- hexagonal La2Cu2GeGa (space group P-6m2, No. 187): DFT-PBEsol in-plane ρ0 × λ (⊥ c) 14.44 10⁻¹⁶ Ω m², product of resistivity and electron mean free path along the c direction 23.05 10⁻¹⁶ Ω m², isotropic Poisson ratio (VRH) 0.331, longitudinal sound speed in the polycrystalline material 4.086 km s⁻¹, transverse sound velocity vt of the polycrystalline aggregate 2.053 km s⁻¹, Debye temperature from elastic wave velocities 246.4 K
- hexagonal La2PdAgGe2 (space group P-6m2, No. 187): DFT-PBEsol in-plane ρ0 × λ (⊥ c) 18.37 10⁻¹⁶ Ω m², product of resistivity and electron mean free path along the c direction 86.70 10⁻¹⁶ Ω m², isotropic Poisson ratio (VRH) 0.337, longitudinal sound speed in the polycrystalline material 4.014 km s⁻¹, transverse sound velocity vt of the polycrystalline aggregate 1.990 km s⁻¹, Debye temperature from elastic wave velocities 234.3 K
- MgLa2 (space group I4/mmm): DFT-r2SCAN in-plane ρ0 × λ (⊥ c) 10.68 10⁻¹⁶ Ω m², product of resistivity and electron mean free path along the c direction 19.09 10⁻¹⁶ Ω m²
- tetragonal NbAs (niobium arsenide) (space group P4/nmm, No. 129): DFT-PBEsol in-plane ρ0 × λ (⊥ c) 14.36 10⁻¹⁶ Ω m², product of resistivity and electron mean free path along the c direction 22.93 10⁻¹⁶ Ω m²
- ZrTiNSe (space group R3m), on the lattice of ZrTiCSe: DFT-PBEsol in-plane ρ0 × λ (⊥ c) 12.03 10⁻¹⁶ Ω m², product of resistivity and electron mean free path along the c direction 12.03 10⁻¹⁶ Ω m²
- tetragonal TaNi2Cu (space group I4/mmm, No. 139): DFT-r2SCAN in-plane ρ0 × λ (⊥ c) 24.02 10⁻¹⁶ Ω m², product of resistivity and electron mean free path along the c direction 20.20 10⁻¹⁶ Ω m²
- Zr2MoMg (space group P4/mmm): DFT-PBEsol in-plane ρ0 × λ (⊥ c) 10.35 10⁻¹⁶ Ω m², product of resistivity and electron mean free path along the c direction 14.97 10⁻¹⁶ Ω m²
- BaAl2Zn2 (space group I4/mmm): DFT-r2SCAN in-plane ρ0 × λ (⊥ c) 11.85 10⁻¹⁶ Ω m², product of resistivity and electron mean free path along the c direction 20.13 10⁻¹⁶ Ω m², isotropic Poisson ratio (VRH) 0.208, longitudinal sound speed in the polycrystalline material 4.649 km s⁻¹, transverse sound velocity vt of the polycrystalline aggregate 2.821 km s⁻¹, Debye temperature from elastic wave velocities 330.1 K
- tetragonal BaRh2GeP (space group I4mm, No. 107): DFT-PBEsol in-plane ρ0 × λ (⊥ c) 17.01 10⁻¹⁶ Ω m², product of resistivity and electron mean free path along the c direction 24.32 10⁻¹⁶ Ω m², isotropic Poisson ratio (VRH) 0.259, longitudinal sound speed in the polycrystalline material 4.518 km s⁻¹, transverse sound velocity vt of the polycrystalline aggregate 2.575 km s⁻¹, Debye temperature from elastic wave velocities 313.3 K
- Ti5Zn (space group P4/mmm): DFT-PBEsol in-plane ρ0 × λ (⊥ c) 7.384 10⁻¹⁶ Ω m², product of resistivity and electron mean free path along the c direction 14.21 10⁻¹⁶ Ω m², isotropic Poisson ratio (VRH) 0.344, longitudinal sound speed in the polycrystalline material 5.673 km s⁻¹, transverse sound velocity vt of the polycrystalline aggregate 2.768 km s⁻¹, Debye temperature from elastic wave velocities 366.3 K
- rhombohedral IrPd (space group R-3m, No. 166): rSCAN in-plane ρ0 × λ (⊥ c) 4.811 10⁻¹⁶ Ω m², product of resistivity and electron mean free path along the c direction 4.475 10⁻¹⁶ Ω m²
- tetragonal Sc3Ni2Ga (space group P4/mmm, No. 123): DFT-PBEsol in-plane ρ0 × λ (⊥ c) 9.183 10⁻¹⁶ Ω m², product of resistivity and electron mean free path along the c direction 13.26 10⁻¹⁶ Ω m², isotropic Poisson ratio (VRH) 0.299, longitudinal sound speed in the polycrystalline material 5.592 km s⁻¹, transverse sound velocity vt of the polycrystalline aggregate 2.994 km s⁻¹, Debye temperature from elastic wave velocities 393.1 K